First-principles data

Pt2Mo-type VNi2 in Immm, (010) surface, 8.9 Å film | r²SCAN | DOS within ~0.2 eV of EF: 1.242 states/eV per atom
(100)-oriented AuNa2 surface in I4/mcm, 11.1 Å film | r2SCAN+SOC (remark: doubtful) | DOS within ~0.2 eV of EF: 0.338 states/eV per atom